| formula | symmetry | theory | result |
|---|---|---|---|
| calcium lead nitride Ca₂PbN | Cmcm, No. 63 | r²SCAN | volume per atom 22 Å3/atom |
| Ni-Ga compound Ni₂Ga₃ | P3̄m1, No. 164 | PBEsol, quasi-harmonic to first order | direction-averaged linear CTE at 300 K from PBEsol 13.0 ×10⁻⁶ K⁻¹; mean linear CTE (300–1000 K, PBEsol) 13.6 ×10⁻⁶ K⁻¹; average Grüneisen parameter at 300 K (PBEsol) 1.87; αV BT (300 K, PBEsol) 5.41 MPa/K |
| Pd-Au-Bi compound Pd₄AuBi₂ | C2/m, No. 12 | r2SCAN+rVV10 | volume per atom 19 Å3/atom |
| LuHBr | R-3m | r2SCAN+rVV10 | −Re(ε)/Im(ε) at a wavelength of 633 nm 0.00; R(633 nm) 25 %; visible light transmittance of a 10 nm thick film 57 % |